ZrN [P63/mmc], +1.5% biaxial strain in the (0001) plane by DFT-PBEsol -> strain perpendicular to the (0001) plane -0.649 %
ordered AlSe0.75S0.25 [P3m1], ε_biax = -3% in the (0001) plane by PBE+D3(BJ) -> strain perpendicular to the (0001) plane 1.519 %
ordered Cd0.5Mg0.5Te [P3m1], ε_biax = -0.8% in the (0001) plane by DFT-PBEsol -> strain perpendicular to the (0001) plane 0.678 %
Cu3AuMg2 [R-3m], ε_biax = +0.75% in the (0001) plane by DFT-PBE -> strain perpendicular to the (0001) plane -0.533 %
HfTiC2 [R-3m], -2.25% biaxial strain in the (0001) plane by DFT-r2SCAN -> strain perpendicular to the (0001) plane 1.173 %
ordered Sn0.25Si0.75O2 [P3], ε_biax = +1.5% in the (0001) plane by DFT-PBEsol -> strain perpendicular to the (0001) plane -0.438 %
ordered Hf0.4Zr0.6O2 [R-3m], ε_biax = +1% in the (0001) plane by DFT-PBEsol -> strain perpendicular to the (0001) plane -1.188 %
HfSiC2 [R3m], ε_biax = +1% in the (0001) plane by DFT-PBEsol -> strain perpendicular to the (0001) plane -0.541 %
MnNi6O8 [R-3m], ε_biax = -0.5% in the (0001) plane by DFT-PBE -> strain perpendicular to the (0001) plane 0.527 %
Ge2C3 [R3m], ε_biax = -2% in the (0001) plane by rVV10 -> strain perpendicular to the (0001) plane 0.345 %
gray selenium (Se), ε_biax = -3.6% in the (0001) plane by PBE+D3(BJ) -> strain perpendicular to the (0001) plane 2.091 %
GeGa2Te4 [R-3m], ε_biax = +2.4% in the (0001) plane by rev-vdW-DF2 -> strain perpendicular to the (0001) plane -4.291 %
BiNa2SbO6 [R3], ε_biax = -1% in the (0001) plane by DFT-r2SCAN -> strain perpendicular to the (0001) plane 0.635 %
h-BN [P63/mmc], ε_biax = -0.5% in the (0001) plane by rev-vdW-DF2 -> strain perpendicular to the (0001) plane -0.074 %
rhombohedral Cr2Se3 [R-3], +2.4% biaxial strain in the (0001) plane by DFT-PBE -> strain perpendicular to the (0001) plane -1.983 %
In4TeSe2S [R3m], ε_biax = -2.25% in the (0001) plane by PBE+D3(BJ) -> strain perpendicular to the (0001) plane 1.684 %
FeTaP2I2 [P-6m2], +0.8% biaxial strain in the (0001) plane by PBE+D3(BJ) -> strain perpendicular to the (0001) plane -0.108 %
CdMnO2 [R-3m], +0.75% biaxial strain in the (0001) plane by DFT-PBE (remark: not the ground state) -> strain perpendicular to the (0001) plane -0.756 %
Mo2S2SeTe [P3m1], +3% biaxial strain in the (0001) plane by PBE+D3(BJ) -> strain perpendicular to the (0001) plane -1.091 %
OsTaLi2O6 [R3], ε_biax = +2.4% in the (0001) plane by DFT-PBE -> strain perpendicular to the (0001) plane -1.929 %
BiBr3 [P6322], ε_biax = -3% in the (0001) plane by r²SCAN+D3(BJ) -> strain perpendicular to the (0001) plane 3.414 %
ordered Si0.5Sn0.25Ge0.25 [P31m], ε_biax = -3% in the (0001) plane by DFT-PBEsol -> strain perpendicular to the (0001) plane 1.331 %
ZrHf2Se4Te2 [P3m1], ε_biax = +2% in the (0001) plane by r²SCAN+D3(BJ) -> strain perpendicular to the (0001) plane -1.012 %
α-Ga2O3 [R-3c], ε_biax = +3% in the (0001) plane by DFT-PBEsol -> strain perpendicular to the (0001) plane -2.205 %
ordered Sn0.125Si0.875C [R3m], ε_biax = +1% in the (0001) plane by DFT-PBE -> strain perpendicular to the (0001) plane -0.214 %
KLiNb2O6 [R3], -1% biaxial strain in the (0001) plane by DFT-PBE -> strain perpendicular to the (0001) plane 0.762 %
ordered Si0.5Ge0.5 [P3m1], ε_biax = -0.8% in the (0001) plane by DFT-PBE -> strain perpendicular to the (0001) plane 0.267 %
2H-WTe2, ε_biax = +1.6% in the (0001) plane by rev-vdW-DF2 -> strain perpendicular to the (0001) plane -0.798 %
Zn2HgCdTe4 [R3m], ε_biax = +2.25% in the (0001) plane by DFT-PBEsol -> strain perpendicular to the (0001) plane -1.592 %
Ge2SbGaTe5 [P3m1], ε_biax = -0.5% in the (0001) plane by rev-vdW-DF2 -> strain perpendicular to the (0001) plane 0.547 %
ordered W0.25Mo0.75N [P-3m1], ε_biax = +1% in the (0001) plane by DFT-PBE -> strain perpendicular to the (0001) plane -0.563 %
Ni3SnPbS2 [R-3m], +2% biaxial strain in the (0001) plane by DFT-PBE -> strain perpendicular to the (0001) plane -2.139 %